r2SCAN meta-GGA run on Mn substituting for Si at the (101) twin boundary in C54 TiSi2, 1.24 solute atoms per nm², with a the shortest axis and c the longest (remark: not checked against measurements) finished: segregation energy from the same sort of site in bulk TiSi2 (negative if bound) at the most stable site = -0.79 eV